Task: estimate the r2SCAN+rVV10 result for the etch step Cl(g) → Cl (on the site's own Si), with the surface's Si-Si and Si-Si (the named bond) parted, and Si-Cl formed (the first reaction of Cl• near the Si-Si back bond of (*Si)2SiCl2; once the site has reacted with 1 Cl2) on Si(111) with one Cl on each top Si atom (1.15 nm² cell) (remark: an adsorbed atom starts beneath the surface; includes the strain of a crowded layer; without the halogen atom's spin-orbit coupling).
Answer: zero-point correction to the transition-state energy (relative to the separated reactants) 0.00 eV and zero-point correction to the adsorption energy before reaction 0.01 eV